trigonal Ge₂Sb₂Te₅(0001)/orthorhombic ZnSiN₂(010) interface
functional: r2SCAN+rVV10
work of separation: 0.45 J m-2
d_min (film–substrate): 2.80 Å
interfacial dipole shift: -0.79 eV